Calculated properties

compound, symmetry, theory, remark, energy of mixing from Si and C in the Fd-3m structure [meV/atom]
SiC3, P-4m2, MACE-MPA-0 (machine-learned potential), doubtful: the cell and its end members may not have kept one structure, 428.4